DFT results

Crystal	Space group	Case	Theory	Result
V2RuIrRh8	No. 12	under +2.4% shear between [100] and [010]	r2SCAN+SOC	density of electronic states g(E) within roughly 0.4 eV on either side of the Fermi level 0.887 states/eV per atom
UPdSb2	No. 129	+3% equibiaxial strain in (001), other strain components zero	HSE12s	density of electronic states g(E) within roughly 0.4 eV on either side of the Fermi level 0.418 states/eV per atom; maximum atom-resolved spin moment 2.060 Bohr magnetons